{"formula": "gaseous AlCl(AsH3)⁺", "case": "doublet, cation of: (arsine)chloroaluminium", "xc": "ωB97X-D3(BJ)", "Hirshfeld charge of the aluminum atom [e]": 0.58, "Hirshfeld charge of the chlorine atom [e]": -0.11, "Hirshfeld charge on the arsine ligand [e]": 0.53, "Hirshfeld Nα − Nβ for the Al atom": 0.76, "Hirshfeld Nα − Nβ for the Cl atom": 0.09, "Hirshfeld spin population on the arsine ligand": 0.15}
{"formula": "slab model of the monoclinic ZrO₂ (111) surface (P21/c, free-standing, 2 cation layers)", "case": "in-plane lattice relaxed, with areas as cut, bare", "xc": "one-shot HSE06 on r2SCAN+rVV10 orbitals and geometries", "remark": "not checked against measurements; the film left that phase as it relaxed, and what it became depends on the search; the k-mesh can miss a band edge", "ionization energy averaged over both surfaces [eV]": 8.50, "electron affinity E_vac − EC (avg. of both sides) [eV]": 2.70, "calculated VBM–CBM gap (counting any surface states) [eV]": 5.8}
{"formula": "bare W(110)", "case": "C atom (bonded to H and 2 C, and to W of the surface; C-C 1.45 to 1.46 Å, C-surface W 2.19 Å; one of 2 alike) of intact adsorbed pyridine, coverage 0.88 per nm²", "xc": "r2SCAN ΔSCF on r2SCAN+rVV10 geometries", "remark": "not checked against measurements", "core-level C 1s binding-energy shift (relative to C bonded to H and 2 C in gaseous pyridine, 1.39 and 1.39 Å from its heavy neighbours, after adding the adsorbate-free surface's work function) [eV]": -1.84, "initial-state part of the C 1s shift (relative to C bonded to H and 2 C in gaseous pyridine, 1.39 and 1.39 Å from its heavy neighbours, after adding the adsorbate-free surface's work function) [eV]": 1.04, "final-state (screening) part of the C 1s shift (relative to C bonded to H and 2 C in gaseous pyridine, 1.39 and 1.39 Å from its heavy neighbours, after adding the adsorbate-free surface's work function) [eV]": -2.88}
{"formula": "non-crystalline In₂O₃", "case": "O atom (bonded to 4 In; 3.87 Å from the defect) at interstitial H (charge -1; as a hydroxyl; nearest metals In at 2.9 Å, In at 2.9 Å, In at 2.9 Å, In at 3.0 Å and In at 3.0 Å)", "xc": "LAK on r2SCAN geometries", "remark": "such values missed their lab check; a learned potential made the glass; it may ionize in a larger cell; metals trap two of the electrons, and in HSE06 such forms are almost never as stable as charge +1; includes a lasting rearrangement of the glass", "¹⁷O QCC (C_Q) [MHz]": 1.30}
{"formula": "diamond-cubic Ge", "sg": "Fd-3m", "case": "Mn on Ge's site, net spin 4 μB at charge -1 and 5 μB at charge -2", "xc": "DD-r2SCAN", "remark": "from an extrapolated curve; such barriers missed their lab check, and real ones can be far lower", "classical hole capture barrier at charge -2 from the configuration coordinate diagram [eV]": 0.96}
{"formula": "Ta (single atom) / free-standing pristine 1L 1H-MoTe₂", "xc": "r2SCAN+rVV10", "remark": "not checked against measurements; the top is a crossing of two electronic states; a trap on the path costs more to leave; assumes that the spin changes freely", "cross-layer diffusion barrier starting at the landing site [eV]": 0.41}
{"formula": "AlN (wurtzite), B content 4.17% of cation sites", "case": "(0001) film at -2% biaxial strain, one quasi-random Al46B2N48 cell, uniform polarization reversal through the layered hexagonal structure", "xc": "r2SCAN+rVV10", "spontaneous polarisation along c, taken as half the switched charge [μC/cm²]": 146.8, "anion switching displacement relative to the cations (mean) [Å]": 1.236, "average effective charge carried by an anion during switching [e]": -2.92}
{"formula": "AlHBr2 adsorbed on Mo(110)", "xc": "rev-vdW-DF2", "remark": "some starts fell apart, so it may be short-lived", "nearest-neighbour Al_ads–Mo_surf distance [Å]": 2.58, "nearest-neighbour Br_ads–Mo_surf distance [Å]": 2.88, "nearest-neighbour H_ads–Mo_surf distance [Å]": 1.84, "longest intra-adsorbate Al-Br bond length [Å]": 2.40, "d(Al–H) in the adsorbate [Å]": 1.77}
{"formula": "O₃ on the clean TiN(111) surface, Ti-terminated", "case": "coverage 1.08 per nm², reacted: split into 3 × O (on Ti), 2 O-O bonds opened", "xc": "r2SCAN+rVV10", "remark": "may include a change of the slab's magnetic state; the slab's magnetism is unchecked; the slab's magnetism is probably much exaggerated", "q_Bader(adsorbate), summed over its original atoms [e]": -3.76, "work function change upon adsorption [eV]": 0.10, "size of the Hirshfeld-partitioned spin moment on the adsorbed species [Bohr magnetons]": 0.03}
{"formula": "reaction cyclo[CCCHCHCH]* → CHCHCHCC* on Ni/Si-terminated NiSi(111) precovered with 13.0 Si per nm²", "case": "1.16 nm² cell", "xc": "rev-vdW-DF2", "remark": "the surface itself rearranges", "r‡(C–C), breaking bond [Å]": 2.16, "ν‡ (magnitude of the imaginary frequency, fixed slab) [1/cm]": 449, "transition-state net Bader charge of the adsorbate [e]": -2.65, "zero-point energy correction to the forward activation energy [eV]": -0.10}
{"formula": "periodic stack of TiO₂ and SnO₂ (001) layers sharing one rutile lattice", "case": "3 and 1 cation planes in turn, stress-free, space group Imma, the ideal rutile cell's axes a ≤ b, single domain at 0 K and fixed strain", "xc": "r2SCAN+rVV10 with PBEsol's Born charges and ε∞", "remark": "this method missed its lab check; undoped rutile TiO2 comes out much too soft", "smallest principal value of the zero-frequency dielectric tensor": 34.0, "middle eigenvalue of the static dielectric tensor": 167, "static dielectric constant κ along the highest-permittivity principal axis": 206}
{"formula": "wurtzite Al0.75Sc0.25N with In on 2.08% of the cation sites", "case": "stress-free, one quasi-random Al35Sc12InN48 cell, uniform polarization reversal through the layered hexagonal structure", "xc": "LDA", "remark": "the same calculation in r2SCAN+rVV10 missed its lab check; real films switch at far lower fields", "intrinsic coercive field from max. dE/dP along the path, forward switching [MV/cm]": 14.2, "Ec,int from the path's maximum slope, backward direction [MV/cm]": 13.3}
{"formula": "one Hf atom on free-standing monolayer graphene with a pore from four removed atoms (one C and its three nearest neighbours) edged by 6 atoms each bearing one H", "xc": "r2SCAN+rVV10", "remark": "not checked against measurements; assumes that the spin changes freely; leaving the opening costs more; a lower state that displaces an atom of the sheet isn't counted", "energy barrier for passing through the monolayer from its lowest-energy site [eV]": 0.24}
{"formula": "HfZrO4", "sg": "P-1", "case": "Cu on Zr's site, an ordered alloy", "xc": "DD-RSH-CAM", "remark": "a further charge may be stable; this method missed its lab check", "lowest value of q among the stable charge states [e]": -3}
{"formula": "4H-silicon carbide", "case": "Os substitutional on Si (Os_Si), on the quasi-cubic site of Si, net spin 1 μB at charge +1 and 0 μB at charge 0, in a metastable form at charge 0", "xc": "HISS", "remark": "such barriers missed their lab check, and real ones can be far lower", "Marcus barrier for hole capture in charge state 0 [eV]": 1.06}
{"formula": "*H₂O → *OH + *H over Ir(111)", "xc": "RPBE//rev-vdW-DF2", "remark": "not checked against measurements", "ΔE of reaction with adsorbates at infinite separation [eV]": 0.38}
{"formula": "H substitutional at the S site of freestanding single-layer 1T-HfS₂", "xc": "rev-vdW-DF2", "remark": "a shallow level, mostly set by the cell's size; depends on the cell's size; such values missed their lab check", "ε(+/0) − Ev [eV]": 1.00, "Ec − ε(+/0) [eV]": 0.22, "ε(+1/0) − E_vac [eV]": -5.52}
{"formula": "reaction [Ga(H₂O)₆]³⁺ + NCS⁻ ⇌ [Ga(NCS)(H₂O)₅]²⁺ + H₂O in aqueous solution", "case": "ligand, in any protonation state: thiocyanate", "xc": "ωB97M-V/SMD//B3LYP-D4 with 12 explicit outer waters plus a DLPNO-CCSD(T) correction found without them", "remark": "the same calculation in ωB97M-V/SMD missed its lab check; the method's mean absolute error on like measurements is 2.3 log units", "log10 of the complex formation constant at 25 °C": -2.9}
{"formula": "alpha-quartz silica", "case": "B substitutional on Si next to a Na interstitial defect (B_Si–Naᵢ), charge 0, atom: Na with 6 O at 2.14 to 2.54 Å and 1 B at 2.64 Å, part of the defect", "xc": "r2SCAN", "QTAIM atomic charge of Na in the ground state [e]": 0.87}
{"formula": "OH-terminated amorphous Al₂O₃ (7.2 OH nm⁻²)", "case": "reaction [C2H5O]* + MoOCl4 → Cl* + [C2H5O]MoOCl3 at a full inhibitor layer of ethanol (bound by EtOH + OH* → C2H5O* + H2O; 5.4 per nm²), less one molecule per cell,, 1.11 nm² cell, gas at 10 Pa", "xc": "transition-state theory on r2SCAN+rVV10", "remark": "not checked against measurements; an unconfirmed saddle; in the adsorbed product the ligand only bridges to the surface; one patch of a glass that a learned potential made; the slab has a lower form; with estimated vibrations", "log10 of the net rate per site in s⁻¹ at 250 °C, ignoring competing reactions": 1.8, "log10 of the net rate per site in s⁻¹ at 400 °C, ignoring competing reactions": 1.9, "log10 of the net rate per site in s⁻¹ at 550 °C, ignoring competing reactions": 1.5}
{"formula": "*RhCl₃ → *RhCl₂ + *Cl over Rh(211)", "xc": "harmonic transition-state theory on rev-vdW-DF2", "remark": "this method missed its lab check on barriers; it probably has a faster way to split", "200 °C forward rate constant, log10(k/s⁻¹)": 12.0, "300 °C forward rate constant, log10(k/s⁻¹)": 12.1, "400 °C forward rate constant, log10(k/s⁻¹)": 12.1, "base-10 logarithm of the per-site reverse rate constant in s⁻¹ at 300 °C and unit coverages": 8.1, "log10 of the reactive sticking probability at 300 °C": 0.0}
{"formula": "amorphous In-Ga-Zn-O (In:Ga:Zn = 2:1:3)", "case": "O atom (neighbours Zn at 1.95 Å (which has 4 O), Zn at 2.02 Å (4 O), In at 2.14 Å (5 O), In at 2.35 Å (5 O)), defect-free, quenched sample 2", "xc": "r2SCAN", "remark": "not checked against measurements; a learned potential made the glass", "initial-state ΔBE(O 1s) vs. the O mean in the defect-free film [eV]": 0.45}
{"formula": "a-Si₃N₄ slab terminated by NH₂ (4.3 nm⁻²) and NH (4.3 nm⁻²)", "case": "reaction N-H* + HfCp(NMe2)3 → N-Hf(C5H5)(NMe2)2* + HNMe2 (HfCp(NMe2)3 = (cyclopentadienyl)tris(dimethylamido)hafnium) at a full inhibitor layer of butyltrihydroxysilane (bound by Si(nBu)(OH)3 + NH2* → SiC4H11O3* + NH3; 3.4 per nm²), less one molecule per cell,, 1.16 nm² cell", "xc": "optB88-vdW//r2SCAN+rVV10", "remark": "not checked against measurements; an unconfirmed saddle; its edge-sharing tetrahedra may be unusually reactive; one patch of a glass that a learned potential made; the reference layer relaxed to a lower form; the slab has a lower form", "saddle-point energy relative to the isolated reactants [eV]": 0.93, "ETS − EIS, with the adsorbed state as initial state (IS) [eV]": 2.48, "transition-state energy difference between the inhibited and uninhibited surfaces (inhibited − uninhibited, each at its best site) [eV]": 1.54}
{"formula": "Si–O bond cleavage in Si(OH)₂F-OSi(OH)₃ (a cluster model of SiO₂) by OH⁻ in aqueous solution", "case": "no further explicit waters, etchant at 1 mol/L, associative path", "xc": "DLPNO-CCSD(T)/CBS//B3LYP-D4 plus ωB97M-V/SMD solvation", "remark": "this method missed its lab check; with so few waters the separated reactants lie too high, so the etchant seems too reactive", "Gibbs energy change ΔG for forming the prereaction complex from the separated reactants at 25 °C [kJ mol⁻¹]": -76.7, "relative Gibbs energy of TS1 (Si-O bond forming and H transfer, 25 °C, separated reactants taken as zero) [kJ mol⁻¹]": -39.8, "free energy ΔG of the reaction intermediate referenced to infinitely separated reactants (adduct, 25 °C) [kJ mol⁻¹]": -82.5, "Gibbs free energy of TS2 (Si–O bond cleavage) relative to the separated reactants at 25 °C [kJ mol⁻¹]": -44.6, "Gibbs free energy change from the separated reactants to the product complex at 25 °C [kJ mol⁻¹]": -59.2}
{"formula": "surface-hydroxylated m-HfO₂(001) (7.6 OH_br/nm²)", "case": "N atom (in C6H18HfN3; bonded to 2 C and Hf, and to Hf of the surface) of the adsorbed product of the step O-H* + Hf(NMe2)4 → O-Hf(NMe2)3* + HNMe2, coverage 0.95 per nm²", "xc": "r2SCAN ΔSCF on r2SCAN+rVV10 geometries", "remark": "not checked against measurements; the product may have lower forms", "N 1s XPS chemical shift vs. N bonded to 2 C and one Hf in gaseous tetrakis(dimethylamido)hafnium [eV]": -0.01, "initial-state component of the N 1s XPS chemical shift with respect to N bonded to 2 C and Hf in gaseous tetrakis(dimethylamido)hafnium [eV]": 0.98, "screening contribution ΔE_scr to the N 1s XPS shift from N with 2 C and one Hf as nearest neighbours in Hf(NMe2)4 vapour [eV]": -0.99}
{"formula": "reaction Al(CH3CH(CH2)CH3)2(CH3)* → Al(CH3CH(CH2)CH3)2* + CH3* on Al-terminated Al3Ta(110)", "xc": "harmonic transition-state theory on RPBE//rev-vdW-DF2", "base-10 logarithm of the per-site reverse rate constant in s⁻¹ at 300 °C and unit coverages": 8.0, "log10 of the reactive sticking probability at 300 °C": -11.1}
{"formula": "B1 magnesium oxide", "case": "C substitutional on O (C_O), in its lowest form at each charge", "xc": "DD-r2SCAN", "remark": "not checked against measurements", "relaxation volume in charge state -2 with the Fermi level at the valence band maximum [Å^3]": 15.5, "defect relaxation volume in charge state -2 at EF = E_CBM [Å^3]": -5.2, "rate of change of the formation energy with equibiaxial tensile strain in (001), charge -2, Fermi level at the top of the valence band [meV/%]": -245, "∂E_form/∂ε for [110] uniaxial loading with free lateral relaxation, tensile strain positive, charge -2, Fermi energy at the VBM [meV/%]": -115}
{"formula": "amorphous InGaZnO4 of low density (4.75 g/cm³)", "case": "In atom (bonded to 5 O and 1 H; to 6 O without the defect; 2.20 Å from the defect) at interstitial H (charge -1; as H on metal; nearest metals Zn at 1.7 Å, In at 2.2 Å, In at 2.2 Å, Ga at 2.9 Å and In at 3.3 Å)", "xc": "r2SCAN", "remark": "such values missed their lab check, which had only other elements; a learned potential made the glass; usually not the lowest form at this charge; includes a lasting rearrangement of the glass", "¹¹⁵In quadrupolar coupling constant C_Q [MHz]": -227, "asymmetry parameter of the nuclear quadrupole interaction": 0.24}
{"formula": "L12 Al3Sc", "sg": "Pm-3m", "case": "vacancy of Sc", "xc": "PBEsol", "remark": "not checked against measurements", "defect relaxation volume [Å^3]": -5.7, "rate of change of formation energy with (001) in-plane biaxial tensile strain [meV/%]": 51, "slope of defect formation energy vs. axial tensile strain, uniaxial stress in the [100] direction [meV/%]": 21}
{"formula": "reaction 7 Al(CH3)3(g) + TiF4(g) → Al3Ti(s) + 4 AlF(g) + 21 CH3(g)", "xc": "RPBE//rev-vdW-DF2", "remark": "this method missed its lab check, putting depositions too far uphill", "reaction energy from total electronic energies [eV]": 39.43, "Gibbs free energy of reaction at 200 °C and 1 bar partial pressure of each gas [eV]": 26.65, "Gibbs free energy of reaction at 300 °C and 1 bar partial pressure of each gas [eV]": 24.38, "Gibbs free energy of reaction at 400 °C and 1 bar partial pressure of each gas [eV]": 22.15}
{"formula": "N_O in amorphous In-Ga oxide (In:Ga = 1:2)", "case": "at an O site originally bonded to Ga at 1.81 Å, Ga at 1.86 Å, In at 2.06 Å", "xc": "r2SCAN", "remark": "a learned potential made the glass; not checked against measurements, and a related check on crystals missed; a single hole may be bound too weakly; one site in one model", "effective correlation energy U [eV]": 0.69}
{"formula": "CH₃NH* dissociation to CH₂NH* + H* on the CoSi₂(110) surface exposing both Co and Si", "xc": "harmonic transition-state theory on r2SCAN+rVV10//rev-vdW-DF2", "remark": "the same calculation in rev-vdW-DF2 missed its lab check on barriers", "200 °C forward rate constant, log10(k/s⁻¹)": 4.4, "300 °C forward rate constant, log10(k/s⁻¹)": 5.8, "400 °C forward rate constant, log10(k/s⁻¹)": 6.8, "base-10 logarithm of the per-site reverse rate constant in s⁻¹ at 300 °C and unit coverages": 8.2}